DFT results

When N on the S site in rhombohedral InS$_{2}$Sc (R$\bar{3}$m) is calculated with r2SCAN with HSE06 band edges, the (0/−) thermodynamic transition level above the valence band edge is 0.00 eV and the (0/−) thermodynamic transition level below the conduction band edge is 0.83 eV. We ran DFT-HSE06 on Hf on Al's site next to a vacancy of Al in θ-Al2O3 (C2/m) and found that its (+/0) thermodynamic transition level above the valence band edge is 0.92 eV, its (+/0) thermodynamic transition level below the conduction band edge is 5.65 eV, its (0/−) thermodynamic transition level above the valence band edge is 1.32 eV, its (0/−) thermodynamic transition level below the conduction band edge is 5.25 eV, its (−/2−) thermodynamic transition level above the valence band edge is 1.94 eV and its (−/2−) thermodynamic transition level below the conduction band edge is 4.63 eV. When a complex of Ga on the Zr site and an O vacancy defect in monoclinic zirconia is calculated with PBE0, the (2+/+) thermodynamic transition level above the valence band edge is 0.86 eV, the (+/−) thermodynamic transition level above the valence band edge is 4.12 eV, the (−/2−) thermodynamic transition level above the valence band edge is 5.45 eV and the (2−/3−) thermodynamic transition level above the valence band edge is 5.57 eV. We ran DFT-HSE06 on Mg on Y's site in YZn3N3 (P63/mmc) and found that its (0/−) thermodynamic transition level above the valence band edge is 0.03 eV and its (0/−) thermodynamic transition level below the conduction band edge is 1.82 eV. We ran r2SCAN+rVV10 with HSE06 band edges on N on the Se site in β-germanium diselenide (P2$_{1}$/c) (Wyck. 4e, frac. coords [0.43, 0.17, 0.4]) and found that its (0/−) thermodynamic transition level above the valence band edge is 0.81 eV and its (0/−) thermodynamic transition level below the conduction band edge is 1.63 eV. We ran DD-RSH-CAM on Sr on Ag's site in AgCuCdGeSe4 (I-4) (remark: further charges may be stable) and found that its (+/0) thermodynamic transition level above the valence band edge is 1.12 eV and its (+/0) thermodynamic transition level below the conduction band edge is 0.00 eV. We ran DFT-HSE06 on S on the F site in monoclinic B$_{3}$Ca$_{5}$FO$_{9}$ (Cm) (remark: further charges may be stable) and found that its (+/−) thermodynamic transition level above the valence band edge is 1.73 eV and its (+/−) thermodynamic transition level below the conduction band edge is 4.31 eV. When antisite Se on the Bi sublattice in monoclinic BiSe$_{3}$Y (P2$_{1}$/m) is calculated with r2SCAN+rVV10 with HSE06 band edges, the (0/−) thermodynamic transition level above the valence band edge is 0.94 eV, the (0/−) thermodynamic transition level below the conduction band edge is 0.98 eV, the (−/3−) thermodynamic transition level above the valence band edge is 1.14 eV and the (−/3−) thermodynamic transition level below the conduction band edge is 0.78 eV. We ran r2SCAN with HSE06 band edges on P on the S site in rhombohedral ErNaS$_{2}$ (R$\bar{3}$m) (remark: 4f levels left out) and found that its (2+/+) thermodynamic transition level above the valence band edge is 0.47 eV, its (2+/+) thermodynamic transition level below the conduction band edge is 2.79 eV, its (+/0) thermodynamic transition level above the valence band edge is 0.64 eV, its (+/0) thermodynamic transition level below the conduction band edge is 2.62 eV, its (0/−) thermodynamic transition level above the valence band edge is 1.25 eV and its (0/−) thermodynamic transition level below the conduction band edge is 2.01 eV. When Be on the Al site in trigonal Al$_{2}$Mg$_{2}$S$_{5}$ (P$\bar{3}$m1) is calculated with r2SCAN+rVV10 with HSE06 band edges (remark: further charges may be stable), the (0/−) thermodynamic transition level above the valence band edge is 0.74 eV and the (0/−) thermodynamic transition level below the conduction band edge is 2.19 eV. We ran r2SCAN with HSE06 band edges on antisite Cd on the Se sublattice in orthorhombic Be$_{2}$CdSe$_{3}$ (Fdd2) (at (0.03, 0.42, 0.62) on the 16b Wyckoff position) and found that its (−/2−) thermodynamic transition level above the valence band edge is 3.29 eV and its (−/2−) thermodynamic transition level below the conduction band edge is 0.05 eV. When B on the Si site in rhombohedral barium hexafluorosilicate (R$\bar{3}$m) is calculated with r2SCAN with HSE06 band edges, the (+/0) thermodynamic transition level above the valence band edge is 1.05 eV, the (+/0) thermodynamic transition level below the conduction band edge is 9.12 eV, the (0/−) thermodynamic transition level above the valence band edge is 2.49 eV and the (0/−) thermodynamic transition level below the conduction band edge is 7.68 eV. We ran DFT-HSE06 on a complex of Mg on the Si site and interstitial F in low quartz (silica) (remark: Mg_Si–F_i(+2) can rearrange into a lower defect; the host may rearrange around Mg_Si–F_i(+2); Mg_Si–F_i(+1) can rearrange into a lower defect; the host may rearrange around Mg_Si–F_i(+1); Mg_Si–F_i can rearrange into a lower defect) and found that its (2+/+) thermodynamic transition level above the valence band edge is 0.48 eV and its (2+/+) thermodynamic transition level below the conduction band edge is 7.30 eV. When Sb on Sn's site in Sn2TeS3 (C2/m) (site 4g at 0 0.25 0) is calculated with DFT-HSE06, the (+/0) thermodynamic transition level above the valence band edge is 0.51 eV, the (+/0) thermodynamic transition level below the conduction band edge is 0.55 eV, the (0/−) thermodynamic transition level above the valence band edge is 0.68 eV and the (0/−) thermodynamic transition level below the conduction band edge is 0.38 eV. When a Sb self-interstitial in monoclinic Al$_{2}$InSb$_{3}$ (Cc) is calculated with r2SCAN+rVV10 with HSE06 band edges (remark: further charges may be stable), the (3+/2+) thermodynamic transition level above the valence band edge is 0.23 eV, the (3+/2+) thermodynamic transition level below the conduction band edge is 1.39 eV, the (2+/+) thermodynamic transition level above the valence band edge is 0.30 eV, the (2+/+) thermodynamic transition level below the conduction band edge is 1.32 eV, the (+/0) thermodynamic transition level above the valence band edge is 0.31 eV and the (+/0) thermodynamic transition level below the conduction band edge is 1.30 eV. When an Ag vacancy defect in monoclinic AgBaScSe$_{3}$ (P2$_{1}$/m) is calculated with r2SCAN+rVV10 with HSE06 band edges, the (0/−) thermodynamic transition level above the valence band edge is 0.03 eV and the (0/−) thermodynamic transition level below the conduction band edge is 1.39 eV. We ran DD-RSH-CAM on a S self-interstitial in monoclinic Mg$_{3}$SSe$_{2}$ (Cc) and found that its (0/2−) thermodynamic transition level above the valence band edge is 3.61 eV and its (0/2−) thermodynamic transition level below the conduction band edge is 1.19 eV. When antisite Ti on the Bi sublattice in sillenite-type Bi$_{12}$O$_{20}$Ti is calculated with r2SCAN with HSE06 band edges (remark: further charges may be stable), the (+/0) thermodynamic transition level above the valence band edge is 2.93 eV and the (+/0) thermodynamic transition level below the conduction band edge is 0.60 eV. We ran DFT-HSE06 on Ge on Ca's site in CaGe2O5 (Pbam) and found that its (2+/0) thermodynamic transition level above the valence band edge is 2.94 eV and its (2+/0) thermodynamic transition level below the conduction band edge is 1.94 eV. When a Te vacancy defect in monoclinic OSb$_{2}$Te$_{2}$ (C2/m) (4i position, fractional coordinates 0.35, 0, 0.41) is calculated with r2SCAN+rVV10 with HSE06 band edges (remark: further charges may be stable), the (2+/+) thermodynamic transition level above the valence band edge is 0.07 eV and the (2+/+) thermodynamic transition level below the conduction band edge is 0.34 eV. We ran DFT-HSE06 on interstitial Hg in Hg2ZnS3 (Cmc21) (remark: further charges may be stable) and found that its (2+/+) thermodynamic transition level above the valence band edge is 1.23 eV, its (2+/+) thermodynamic transition level below the conduction band edge is 0.02 eV, its (+/0) thermodynamic transition level above the valence band edge is 1.26 eV and its (+/0) thermodynamic transition level below the conduction band edge is 0.00 eV. We ran DFT-HSE06 on an O vacancy defect in orthorhombic yttrium oxyfluoride (Pnma) and found that its (2+/+) thermodynamic transition level above the valence band edge is 3.63 eV, its (2+/+) thermodynamic transition level below the conduction band edge is 3.03 eV, its (+/0) thermodynamic transition level above the valence band edge is 4.40 eV, its (+/0) thermodynamic transition level below the conduction band edge is 2.26 eV, its (0/−) thermodynamic transition level above the valence band edge is 6.10 eV and its (0/−) thermodynamic transition level below the conduction band edge is 0.55 eV. When Li on the Hg site in monoclinic HgMg$_{2}$Se$_{3}$ (Cc) is calculated with r2SCAN+rVV10 with HSE06 band edges (remark: further charges may be stable), the (0/−) thermodynamic transition level above the valence band edge is 0.52 eV and the (0/−) thermodynamic transition level below the conduction band edge is 1.68 eV. We ran DFT-HSE06 on S on the F site in triclinic barium hexafluoroantimonate (P$\bar{1}$) (2i position, fractional coordinates 0.24, 0.4, 0.55) (remark: further charges may be stable) and found that its (3+/2+) thermodynamic transition level above the valence band edge is 2.21 eV, its (3+/2+) thermodynamic transition level below the conduction band edge is 5.17 eV, its (2+/+) thermodynamic transition level above the valence band edge is 2.29 eV, its (2+/+) thermodynamic transition level below the conduction band edge is 5.09 eV, its (+/0) thermodynamic transition level above the valence band edge is 3.80 eV and its (+/0) thermodynamic transition level below the conduction band edge is 3.59 eV. When a Ba vacancy defect in monoclinic barium magnesium disilicate is calculated with DFT-HSE06 (remark: further charges may be stable), the (0/2−) thermodynamic transition level above the valence band edge is 1.34 eV and the (0/2−) thermodynamic transition level below the conduction band edge is 4.91 eV. When Mn on Sn's site in Ag2MgSnS4 (I-4) is calculated with r2SCAN with HSE06 band edges (remark: further charges may be stable), the (+/0) thermodynamic transition level above the valence band edge is 0.49 eV, the (+/0) thermodynamic transition level below the conduction band edge is 1.43 eV, the (0/−) thermodynamic transition level above the valence band edge is 1.09 eV, the (0/−) thermodynamic transition level below the conduction band edge is 0.84 eV, the (−/2−) thermodynamic transition level above the valence band edge is 1.69 eV and the (−/2−) thermodynamic transition level below the conduction band edge is 0.24 eV. We ran DFT-HSE06 on antisite In on the Ag sublattice in monoclinic silver indium tungstate (P2/c) (remark: further charges may be stable) and found that its (2+/0) thermodynamic transition level above the valence band edge is 2.52 eV and its (2+/0) thermodynamic transition level below the conduction band edge is 1.00 eV. When interstitial Sb in LaSb3Te6 (P21/m) is calculated with r2SCAN+rVV10 with HSE06 band edges (remark: further charges may be stable), the (3+/+) thermodynamic transition level above the valence band edge is 0.32 eV and the (3+/+) thermodynamic transition level below the conduction band edge is 0.51 eV. We ran DFT-HSE06 on Al on Ge's site in Li4GeO4 (Cmcm) (remark: further charges may be stable) and found that its (0/−) thermodynamic transition level above the valence band edge is 1.40 eV and its (0/−) thermodynamic transition level below the conduction band edge is 4.80 eV. We ran r2SCAN with HSE06 band edges on a P vacancy defect in monoclinic yttrium pentaphosphide (P2$_{1}$/m) (Wyck. 4f, x/a = 0.29, y/b = 0.53, z/c = 0.4) and found that its (+/0) thermodynamic transition level above the valence band edge is 0.67 eV and its (+/0) thermodynamic transition level below the conduction band edge is 0.04 eV. We ran r2SCAN with HSE06 band edges on Cl on the O site in zinc silicate-II and found that its (+/0) thermodynamic transition level above the valence band edge is 4.67 eV and its (+/0) thermodynamic transition level below the conduction band edge is 0.06 eV. We ran DFT-HSE06 on Sb on the Ge site in trirutile lithium hexafluorogermanate and found that its (+/0) thermodynamic transition level above the valence band edge is 5.51 eV, its (+/0) thermodynamic transition level below the conduction band edge is 3.30 eV, its (0/−) thermodynamic transition level above the valence band edge is 5.71 eV and its (0/−) thermodynamic transition level below the conduction band edge is 3.10 eV.